Q: What does DFT (r2SCAN) give for a knocked-on nitrogen atom in GaN in P6₃mc (one trajectory in a 192-atom wurtzite supercell at 0 K, primary knock-on atom bound to 4 Ga and given 74 eV of kinetic energy, impulse approx. 3° from [0001̄] and 3° from aiming at a bonded neighbour, launch line offset 0.1 Å from the Ga atom 1.9 Å ahead) (remark: not checked against measurements; the pseudopotentials are a few % off in the closest collision)?
A: The trajectory's peak potential energy above that of the defect-free crystal is 61.40 eV.

Q: What does r2SCAN molecular dynamics give for a recoiling Si atom in SiO2 (α-quartz structure, bonded to 4 O, 180-atom cell at 0 K, kicked about 3° off [11-20], 56° from pointing at a bonded neighbour, on a line that passes 0.3 Å from the Si atom 4.9 Å ahead, one trajectory after a recoil of 35.7 eV)?
A: The excess potential energy over the defect-free crystal at t = 415.09 fs is 14.24 eV.

Task: estimate the HSE06 on r2SCAN geometries result for a knocked-on nitrogen atom in BN in F4̄3m (E_recoil = 32.6 eV, single run, T = 0 K, N = 184 atoms, CN = 4 (B), PKA direction [-0.08 -1 -0.75], 33° off the PKA→B bond vector, impact parameter b = 0.4 Å to N 2.5 Å ahead) (remark: not checked against measurements).
Answer: trajectory's peak potential energy above that of the defect-free crystal 26.45 eV

Task: estimate the r2SCAN molecular dynamics result for a knocked-on arsenic atom in InGaAs₂ (CuAu-ordered ZB, knock-on atom with 2 Ga and 2 In neighbours, 144-atom box at 0 K, recoil direction [1 -0.47 -0.69], 56° off the nearest bond, undeflected path passing 1.2 Å from the In atom 4.8 Å ahead, single 13.1 eV recoil run).
Answer: excess potential energy over the defect-free crystal at t = 6.9 fs 0.61 eV, excess potential energy over the defect-free crystal at t = 8.88 fs 0.92 eV, excess potential energy over the defect-free crystal at t = 12.93 fs 1.62 eV, excess potential energy over the defect-free crystal at t = 19.25 fs 2.55 eV, excess potential energy over the defect-free crystal at t = 28.09 fs 3.23 eV and excess potential energy over the defect-free crystal at t = 39.73 fs 4.38 eV

Task: estimate the DFT (r2SCAN) result for a knocked-on aluminum atom in AlAs in F4̄3m (one simulation of a primary knock-on atom with 4 bonds to arsenic, 0 K cell of 144 atoms, launched with 24.8 eV roughly 3° off [100] and 53° from head-on toward a bonded neighbor, launch line passing 1.8 Å from the arsenic atom 4.3 Å ahead) (remark: not checked against measurements).
Answer: trajectory's peak potential energy above that of the defect-free crystal 17.44 eV

Q: What does RPBE on r2SCAN geometries give for a recoiling O atom in InGaZnO4 (layered, Ga/Zn-ordered structure, axes b < a < c, bonded to 2 Ga and 2 Zn, 182-atom cell at 0 K, kicked along [0.08 1 0.03], 40° from pointing at a bonded neighbour, on a line that passes 0.6 Å from the O atom 3.2 Å ahead, one trajectory after a recoil of 17.2 eV) (remark: not checked against measurements; may be off, as a trajectory didn't conserve energy well; may depend on the k-points and the cell's size)?
A: The trajectory's peak potential energy above that of the defect-free crystal is 12.46 eV.

Task: estimate the r2SCAN molecular dynamics result for a knocked-on sulfur atom in MoS₂ (2H stacking, PKA with 3 bonded Mo, 150-atom cell, 0 K, lattice from r2SCAN+rVV10, launched along [0.7 0.3 -1 0.48] (31° from a bonded neighbour), path 0.8 Å from the S atom 4.4 Å in front, one trajectory with 51.4 eV recoil energy).
Answer: excess potential energy over the defect-free crystal at t = 38.92 fs 18.91 eV, excess potential energy over the defect-free crystal at t = 58.26 fs 30.47 eV, excess potential energy over the defect-free crystal at t = 87.22 fs 37.43 eV, excess potential energy over the defect-free crystal at t = 134.12 fs 33.92 eV, excess potential energy over the defect-free crystal at t = 197.11 fs 33.70 eV and excess potential energy over the defect-free crystal at t = 296.11 fs 26.00 eV

Task: estimate the r2SCAN molecular dynamics result for a knocked-on antimony atom in Sb₂Te₃ (Bi2Te3-type, 6 Te nearest neighbours, 140 atoms, 0 K, lattice fixed at r2SCAN+rVV10, PKA launched about 3° off [112̄0], 43° away from a bonded neighbour, passing 0.2 Å from the Sb atom lying 4.3 Å ahead, one run with an 7.57 eV PKA).
Answer: excess potential energy over the defect-free crystal at t = 865.28 fs 4.12 eV

Task: estimate the r2SCAN molecular dynamics result for a knocked-on aluminum atom in AlSb in F4̄3m (one simulation of a primary knock-on atom with 4 bonds to antimony, 0 K cell of 144 atoms, launched with 14.3 eV roughly 3° off [100] and 53° from head-on toward a bonded neighbor, launch line passing 2.0 Å from the antimony atom 4.7 Å ahead).
Answer: excess potential energy over the defect-free crystal at t = 36.54 fs 4.66 eV, excess potential energy over the defect-free crystal at t = 53.52 fs 9.51 eV, excess potential energy over the defect-free crystal at t = 83.16 fs 9.32 eV, excess potential energy over the defect-free crystal at t = 119.83 fs 9.97 eV, excess potential energy over the defect-free crystal at t = 183.13 fs 11.72 eV and excess potential energy over the defect-free crystal at t = 270.79 fs 9.40 eV